## tetragonal MoSi₂ [I4/mmm], free-standing [001] nanowire (d = 0.44 nm), 9 atoms per unit cell, composition Mo₃Si₆, T = 300 K, transport along the wire axis
r²SCAN results
remark: not checked against measurements; partly reconstructed from the ideal cut; magnetic here, unlike the bulk, perhaps spuriously; another spin state competes
conductance in the ballistic limit (Fermi energy shifted by -0.2 eV): 1.54 G₀
conductance in the ballistic limit (Fermi energy shifted by -0.1 eV): 1.50 G₀
conductance in the ballistic limit (Fermi energy shifted by +0.1 eV): 1.63 G₀
conductance in the ballistic limit (Fermi energy shifted by +0.2 eV): 1.79 G₀

## cubic Au [Fm3̄m], free-standing [111] nanowire (d = 1.47 nm), 69 atoms/cell, 300 K, I ∥ wire axis
RPBE on rescaled r2SCAN geometries results
remark: not checked against measurements; the k-mesh may miscount a channel
conductance in the ballistic limit: 12.1 G₀
ballistic conductance per unit cross-sectional area: 0.535 ×10¹⁵ S/m²
ballistic conductance per area normalized to the bulk value: 0.654
(σ/τ)/(σ/τ)_bulk at equal constant τ: 0.405